Simulation summary

Compound	Space group	Functional	Magnetic moment per atom [μ_B/atom]
Fe3PtAs8	P2/m	r²SCAN	0.01
Fe2 Te3 Ti1	No. 11	r²SCAN+rVV10	0.00
Ge4 Mn6 Sc1 Sn2	No. 191	r²SCAN	0.00
K1 O8 Pu1 S2	No. 2	r²SCAN+U	0.42
Fe1 Rb1 S3 Sc1	No. 63	r²SCAN	0.00
Ag3SnCl2F6	C2/m	r²SCAN	0.00
Bi1 Mn1 Rb1 Te3	No. 11	r²SCAN+rVV10	0.00
Mn2 O6 Th1	No. 12	r²SCAN+U	0.00
Ca1 Cr1 Nb1 O6 Sr1	No. 7	r²SCAN+U	0.00
Rh2 Sc5	No. 72	r²SCAN	0.08
Sc2Se	P63/mmc	r²SCAN	0.49
Ce2 Hf1 Rb3 Se6	No. 12	r²SCAN+rVV10	0.00
Ce2ThN3	P-3m1	r²SCAN	0.27
Mg2TiCo5B2	P4/mbm	r²SCAN	0.00
Co3 O14 P4	No. 14	r²SCAN+U	0.00
Ca4 La1 Sr2	No. 156	r²SCAN	0.00